When a neutral native aluminum interstitial in CaPd$_4$Al$_6$ [P-6m2] (33-atom cell, from the pure elements) is calculated with AM05 (remark: doubtful: it includes the strain energy of another functional's geometry), the formation energy is 1.11 eV.
We ran HSE06 on a neutral tellurium vacancy (site 1 of 6) in Cd$_5$HgTe$_6$ [P1] (24-atom cell, from the pure elements) and found that its formation energy is 2.85 eV.
When a neutral arsenic vacancy (site 3 of 4) in In$_3$Al$_4$As$_4$Sb$_3$ [P1] (42-atom cell, from the pure elements) is calculated with r2SCAN+D4 (remark: doubtful: it includes the strain energy of another functional's geometry), the formation energy is 3.07 eV.
When a neutral native indium interstitial in InGa$_6$P$_3$Sb$_4$ [Cm] (42-atom cell, from the pure elements) is calculated with r2SCAN+SOC (remark: doubtful: it includes the strain energy of another functional's geometry), the formation energy is 1.78 eV.
We ran HSE06 on a neutral native cesium interstitial in Cs$_4$AuBr$_3$ [Cmmm] (32-atom cell, from the pure elements) and found that its formation energy is 1.51 eV.
When a neutral cobalt vacancy in YTaCo$_4$B$_4$ [P4/mmm] (40-atom cell, from the pure elements) is calculated with PBEsol, the formation energy is 3.08 eV.
When a neutral nitrogen interstitial defect in Mg$_2$TaPd$_9$ [P4/mmm] (24-atom cell, from the pure elements) is calculated with PBEsol, the formation energy is 0.97 eV.
We ran HSE06 on a neutral carbon interstitial defect in Mn$_6$N [C2/m] (28-atom cell, Mn-rich) (remark: doubtful: it includes the strain energy of another functional's geometry) and found that its formation energy is -0.46 eV.
We ran SOGGA11 on a neutral germanium vacancy (site 2 of 3) in Y$_2$CuNi$_3$Ge$_4$ [P-4m2] (30-atom cell, from the pure elements) (remark: doubtful: it includes the strain energy of another functional's geometry) and found that its formation energy is 1.11 eV.
We ran PET-MAD-S 1.6 (machine-learned potential) on a neutral thorium vacancy in thorium disilicide [P6/mmm] (24-atom cell, Si-rich) and found that its formation energy is 1.96 eV.
When a neutral gold vacancy (site 2 of 3) in HfAu$_5$ [C2/m] (36-atom cell, Au-rich) is calculated with r2SCAN, the formation energy is 0.86 eV.
When a neutral germanium vacancy in Hf$_5$Ge$_3$N [P6$_3$/mcm] (36-atom cell, from the pure elements) is calculated with SevenNet-l3i5 (machine-learned potential), the formation energy is 2.45 eV.